Simulation summary

Calculations on an O atom (bonded to 3 In and 1 Ga; 2.63 Å from the defect) at an O vacancy holding one H (charge -1; as H on metal; the missing O was bonded to 1 In, 1 Ga and 1 Zn; nearest metals In at 1.8 Å, Zn at 1.9 Å, Ga at 2.1 Å, In at 2.7 Å and In at 3.5 Å) in amorphous InGaZnO4 with r²SCAN (remark: not checked against measurements; a learned potential made the glass; it may ionize in a larger cell; metals trap two of the electrons, and in HSE06 such forms are almost never as stable as charge +1; without the cell's charged background, about 0.2 eV higher per unit of positive charge; with the core hole its sign may differ) yield an initial-state O 1s binding-energy shift (relative to its element's mean in the defect-free film) of 0.08 eV and an initial-state O 1s binding-energy shift (relative to the same atom without the defect) of 0.06 eV.